{"compound": "palladium selenide PdSe", "space_group": "P42/mmc", "system": "P = 6 GPa", "method": "LDA", "density of states within about 0.2 eV of the Fermi level [states/eV per atom]": 0.280, "mean Fermi velocity [10⁵ m/s]": 3.172}